Computed values

TiN(001)–amorphous HfO2–TiN(001) junction with O added at an areal density of 5.2 nm⁻², O atom (bonded to 1 Ti at 1.74 Å and 1 Hf at 2.12 Å with an angle of 151°; 1.7 Å from the defect's centre; 1.9 Å into the amorphous HfO2 from the electrode's outer plane) at a Ti vacancy (in the electrode's outer plane) in a stack by LAK ΔSCF on r2SCAN geometries (remark: atoms' shifts narrowly missed their lab check; one small model of the interface; the stack has a lower, rebuilt form; atoms move off their sites; the oxide's binding energies are probably too high) -> core-level O 1s binding energy (from the Fermi level, calibrated to one measured line) 529.37 eV